First-principles data

Q: What does r2SCAN+D3(BJ)-ATM give for monoclinic Y₂SiGeO₇ (P2₁/m)?
A: The mean high-frequency relative permittivity is 3.245 and the directionally averaged long-wavelength refractive index is 1.801.

Q: What does HLE16 give for cubic CsRbNaAlH₆ (F4̄3m) (-0.5% isotropic strain within the (001) plane)?
A: The mean high-frequency relative permittivity is 2.905, the directionally averaged long-wavelength refractive index is 1.704 and the optical anisotropy Δn (n_e − n_o) is 0.002.

Q: What does HLE16 give for chalcopyrite-type zinc germanium phosphide (-1.5% isotropic strain within the (001) plane)?
A: The mean high-frequency relative permittivity is 9.014 and the directionally averaged long-wavelength refractive index is 3.002.
As measured, unstrained ZnGeP2 (I-42d) has a refractive index of 3.14 (at 2300 nm). As measured, unstrained ZnGeP2 (chalcopyrite, I-42d) has an electronic permittivity of 10.07.

Q: What does r2SCAN+D3(BJ) give for orthorhombic RbTe (Pbam) (remark: doubtful)?
A: The mean high-frequency relative permittivity is 5.506 and the directionally averaged long-wavelength refractive index is 2.346.